Within PBE+U, SbFeNi2O6 [P21/c] is found to have a highest spin moment of any atom of 4.300 Bohr magnetons.

ordered ZnS0.4Se0.6 [I-4m2] was studied in DFT (PBE), where its effective mass of electrons equals 0.12 m0.

Li2CeAs2 [P-3m1] was studied in DFT (PBEsol) (remark: doubtful: it includes the strain energy of another functional's geometry), where its ΔEf equals -0.94 eV per atom.

Within revTPSS, rock-salt TiN [Fm-3m] (applied [110]–[001] shear of +1.8%) is found to have an average DOS within approximately ±0.2 eV of the Fermi level of 0.410 states/eV per atom, an average Fermi velocity of 7.207 10⁵ m/s, a total energy per atom referenced to zero strain of 1.454 meV per atom and a shear stress τ of 2.751 GPa.

Within PBE+D3(BJ), ordered SnS1.75Se0.25 [Pm] (ε_[100] = +1.5%, uniaxial) is found to have an effective mass of electrons of 0.37 m0.

cubic perovskite YAlO3 [Pm-3m] (under 2 GPa pressure) was studied in DFT (PBEsol), where its density equals 5.526 g/cc, its mean nearest-neighbor separation equals 1.985 Å and its shortest interatomic distance involving Al equals 1.833 Å. In the lab, YAlO3 (orthorhombic perovskite, Pnma) at ambient pressure shows a density of 5.35 g/cm³.

AgCu2AuSn2 [I4mm] was studied in DFT (PBEsol), where its lattice parameter a equals 4.114 Å, its c lattice constant equals 12.62 Å, its density equals 10.41 g/cc, its mean nearest-neighbor separation equals 2.670 Å, its shortest Cu–X distance (X in the first shell) equals 2.626 Å and its longest center-to-vertex distance in the Cu coordination polyhedron equals 2.909 Å.

Within vdW-DF-cx, A15 Ta3Au [Pm-3n] is found to have an average DOS within approximately ±0.2 eV of the Fermi level of 1.459 states/eV per atom.